DFT results

Crystal & Space group & Method & Remark & Second-order non-linear optical coefficient d14 [pm/V] \\
\hline
tetragonal Mg$_2$CdZnS$_4$ & I$\bar{4}$2m, tetragonal & r²SCAN & signs depend on the cell's orientation & -5.26 \\